DFT (r2SCAN) gives the neutral Nb vacancy (VNb) in NbScSi in P4/nmm, #129 (24-atom host supercell, chemical potentials taken from the elemental phases) a ΔEf of 2.26 eV. hybrid DFT (HSE06) predicts that the neutral Cu vacancy (VCu) in potassium copper trifluoride in Pm-3m, #221 (40-atom host supercell, chemical potentials taken from the elemental phases) (remark: doubtful: it includes the strain energy of another functional's geometry) has a ΔEf of 1.49 eV. DFT (r2SCAN) predicts that neutral N in an interstitial position (N_i) in In2Pd9Y in P4/mmm, #123 (24-atom host supercell, chemical potentials taken from the elemental phases) has a ΔEf of 1.39 eV. DFT-PBEsol predicts that the neutral W vacancy (VW) in WNb2Si6 in C222, #21 (36-atom host supercell, chemical potentials taken from the elemental phases) has a ΔEf of 3.12 eV. vdW-DF3-opt1 gives a neutral Pb antisite on the Se site (PbSe) (next to 4 Pb and 2 Sn) in Sn2Pb5Se7 in P-1, #2 (28-atom host supercell, chemical potentials taken from the elemental phases) (remark: doubtful: it includes the strain energy of another functional's geometry) a ΔEf of 2.57 eV. DFT (r2SCAN) predicts that neutral interstitial Al (Al_i) in Al4ScN5 in I-4m2, #119 (50-atom host supercell, chemical potentials taken from the elemental phases) has a ΔEf of 5.49 eV. DFT-PBEsol gives a neutral Pd vacancy in Cs2PdH2 in Pnnm (30-atom cell, from the pure elements) a ΔEf of 0.94 eV. r²SCAN+SOC predicts that a neutral Sn antisite on the Mg site (SnMg) (14-fold site) in Sn2Mg6Ba in P4/mmm, #123 (36-atom host supercell, chemical potentials taken from the elemental phases) has a ΔEf of -0.18 eV. BEEF-vdW gives the neutral Ta vacancy (VTa) in MoW2Ta in Fm-3m, #225 (32-atom host supercell, chemical potentials taken from the elemental phases) (remark: doubtful: it includes the strain energy of another functional's geometry) a ΔEf of 4.24 eV. PET-OMat-S (machine-learned potential) gives neutral interstitial La (La_i) in ZnLa2Ca in P4/mmm, #123 (32-atom host supercell, chemical potentials taken from the elemental phases) a ΔEf of 1.38 eV. hybrid DFT (HSE06) predicts that the neutral N vacancy (VN) (next to 4 Sc and 2 Ti) in Ti3Sc5N8 in R-3m, #166 (32-atom host supercell, chemical potentials taken from the elemental phases) (remark: doubtful: it includes the strain energy of another functional's geometry) has a ΔEf of 3.91 eV. hybrid DFT (HSE06) gives a neutral In-on-Ga antisite in famatinite-type In3GaAs4 in I-42m (32-atom cell, from the pure elements) (remark: doubtful: it includes the strain energy of another functional's geometry) a ΔEf of 0.22 eV. DFT-PBEsol predicts that a neutral Mg antisite on the Sc site (MgSc) in Sn2Pd4ScMg in R-3m, #166 (32-atom host supercell, chemical potentials taken from the elemental phases) has a ΔEf of 0.81 eV. DFT (LDA) predicts that the neutral Si vacancy (VSi) (8-fold site) in Zn4CaSi3 in P4/mmm, #123 (32-atom host supercell, chemical potentials taken from the elemental phases) (remark: doubtful: it includes the strain energy of another functional's geometry) has a ΔEf of 0.93 eV. SevenNet-l3i5 (machine-learned potential) gives a neutral La interstitial in Mg2La3Pt2AuIn in Amm2 (36-atom cell, from the pure elements) a ΔEf of 2.58 eV. DFT-PBEsol gives the neutral C vacancy (VC) in β-RbCO2 (32-atom host supercell, chemical potentials taken from the elemental phases) a ΔEf of 3.13 eV. DFT-PBEsol gives the neutral Ca vacancy (VCa) in InPdCa2 in P4/mmm, #123 (32-atom host supercell, chemical potentials taken from the elemental phases) (remark: doubtful) a ΔEf of 1.31 eV. DFT (r2SCAN) predicts that a neutral Ga-on-Al antisite (site 3 of 7) in GaAl7As4Sb4 in R3m (48-atom cell, from the pure elements) has a ΔEf of 0.14 eV. DFT-PBEsol gives a neutral Rh antisite on the Cu site (RhCu) (next to 12 Cu) in Cu7Rh in Fm-3m, #225 (supercell of 32 atoms, under rhodium-rich conditions) a ΔEf of 0.58 eV. DFT (r2SCAN) predicts that a neutral Se antisite on the Mg site (SeMg) in MgSe2 in R-3m, #166 (supercell of 24 atoms, under selenium-rich conditions) (remark: doubtful: the cell's symmetry or starting geometry may have kept it from a lower structure) has a ΔEf of 2.00 eV. SevenNet-l3i5 (machine-learned potential) gives neutral interstitial Zr (Zr_i) in BiZr in P2_13, #198 (supercell of 32 atoms, under zirconium-rich conditions) a ΔEf of 2.77 eV. hybrid DFT (HSE06) gives neutral interstitial Ge (Ge_i) in Ni7PdGe2Si6 in Pm, #6 (32-atom host supercell, chemical potentials taken from the elemental phases) (remark: doubtful: it includes the strain energy of another functional's geometry) a ΔEf of 3.55 eV. r²SCAN+D3(BJ) gives the neutral Cd vacancy (VCd) (site 3 of 5) in ZnHg2Cd5S8 in Cm, #8 (48-atom host supercell, chemical potentials taken from the elemental phases) (remark: doubtful: it includes the strain energy of another functional's geometry) a ΔEf of 4.46 eV. MACE-MPA-0 (machine-learned potential) gives a neutral Pd antisite on the vanadium site (Pd_V) in CuPdV2 in P4/mmm, #123 (32-atom host supercell, chemical potentials taken from the elemental phases) a ΔEf of -0.15 eV. SevenNet-l3i5 (machine-learned potential) predicts that the neutral O vacancy (VO) (next to 2 Cd, 1 Mg and 1 Zn) in ZnCdMg2O4 in Cm, #8 (32-atom host supercell, chemical potentials taken from the elemental phases) has a ΔEf of 3.10 eV. PET-OMAD-S (machine-learned potential) predicts that a neutral Te antisite on the Se site (TeSe) in MoW3Se2Te6 in P-6m2, #187 (36-atom host supercell, chemical potentials taken from the elemental phases) (remark: doubtful: it includes the strain energy of another functional's geometry) has a ΔEf of 0.58 eV. rMS-RPBEl gives the neutral Se vacancy (VSe) (site 1 of 3) in Pt4S2Se3Te3 in Pm, #6 (24-atom host supercell, chemical potentials taken from the elemental phases) (remark: doubtful: it includes the strain energy of another functional's geometry) a ΔEf of 1.32 eV. hybrid DFT (HSE06) gives neutral interstitial O (O_i) in WLuSr2O6 in C2/m, #12 (30-atom host supercell, chemical potentials taken from the elemental phases) (remark: doubtful: it includes the strain energy of another functional's geometry) a ΔEf of -3.33 eV. r²SCAN+D4 gives a neutral Ga antisite on the Bi site (GaBi) in BiGa2SbO8 in Cmmm, #65 (48-atom host supercell, chemical potentials taken from the elemental phases) a ΔEf of 0.48 eV. DFT (LDA) predicts that the neutral Al vacancy (VAl) (site 3 of 3) in Al5Ga2P7 in Imm2, #44 (28-atom host supercell, chemical potentials taken from the elemental phases) (remark: doubtful: it includes the strain energy of another functional's geometry) has a ΔEf of 5.28 eV. DFT (r2SCAN) gives a neutral V-on-Ta antisite (next to 3 Ta, 1 Ti and 12 V) in TiTa3V8 in P3m1 (36-atom cell, from the pure elements) a ΔEf of 0.77 eV. hybrid DFT (HSE06) gives a neutral In vacancy in Ba5InSi2 in I4/mcm (32-atom cell, from the pure elements) (remark: doubtful: it includes the strain energy of another functional's geometry) a ΔEf of 0.97 eV.